Computed values

1. RaSrHfSnO6 [F-43m], Nb incorporated on the Hf sublattice, 1-in-4 replacement: revTPSS net spin magnetic moment per cell 1 μ_B, highest spin moment of any atom 0.714 μ_B
2. LaScNi2Si2 [P-3m1], (11-20) facet, 4.1-Å-thick slab: DFT-HSE06 (remark: doubtful: it includes the strain energy of another functional's geometry) surface formation energy 1.5 J/m^2